First-principles data

clean tungsten (110) surface, MoCl5 adsorbed on a full inhibitor layer of butanethiol (bound by BuSH → C4H9S* + ½ H2; 6.1 per nm²), 1.48 nm² supercell
functional: r²SCAN+rVV10
remark: the adsorbed precursor is ionized, so this holds only at about one per cell
shortest Cl–H distance between the molecule and an inhibitor (Cl in the molecule, H in the inhibitor): 2.74 Å
Mo height of the precursor above the pristine layer's top heavy atom: 3.4 Å
Q_Bader(adsorbate): -0.66 e

amorphous HfO2 with 6.7 OH per nm², trichloro(cyclopentadienyl)hafnium adsorbed on a full inhibitor layer of aniline (bound by aniline + OH* → C6H6N* + H2O; 4.2 per nm²), 1.19 nm² cell
functional: r²SCAN+rVV10
remark: one patch of a glass that a learned potential made
shortest Cl–H distance between the molecule and an inhibitor (Cl in the molecule, H in the inhibitor): 2.86 Å
Hf height of the precursor above the pristine layer's top heavy atom: 1.3 Å
Q_Bader(adsorbate): 0.00 e

bare TiN(100), MoCl5 adsorbed on a full inhibitor layer of 1,2-ethanedithiol (bound by ethanedithiol → C2H5S2* + ½ H2; 3.4 per nm²), 1.78 nm² cell
functional: r²SCAN+rVV10
remark: it binds more strongly between the inhibitors; its electronic state is in doubt; the adsorbed precursor is ionized, so this holds only at about one per cell; the reference layer relaxed to a lower form
shortest Cl–H distance between the molecule and an inhibitor (Cl in the molecule, H in the inhibitor): 2.65 Å
Mo height of the precursor above the pristine layer's top heavy atom: 2.7 Å
Q_Bader(adsorbate): -0.87 e

bare TaN(100), cubic phase, distorted, HfCl4 adsorbed on a full inhibitor layer of aniline (bound by aniline → C6H6N* + ½ H2; 3.9 per nm²), 1.54 nm² supercell
functional: r²SCAN+rVV10
remark: its electronic state is in doubt; the ideal slab's distortion is peculiar to this cell
shortest Cl–H distance between the molecule and an inhibitor (Cl in the molecule, H in the inhibitor): 2.51 Å
shortest Hf–C distance between the molecule and an inhibitor (Hf in the molecule, C in the inhibitor): 2.78 Å
Hf height of the precursor above the pristine layer's top heavy atom: 1.2 Å
Q_Bader(adsorbate): -0.19 e

(110) face of molybdenum with a half monolayer of atomic oxygen adsorbed in threefold hollow positions (2×1 periodicity), MoCl5 adsorbed on a full inhibitor layer of aniline (bound by aniline → C6H6N* + ½ H2; 3.9 per nm²), 1.82 nm² supercell
functional: r²SCAN+rVV10
remark: the adsorbed precursor is ionized, so this holds only at about one per cell
shortest Cl–H distance between the molecule and an inhibitor (Cl in the molecule, H in the inhibitor): 2.64 Å
Mo height of the precursor above the pristine layer's top heavy atom: 2.3 Å
Q_Bader(adsorbate): -0.59 e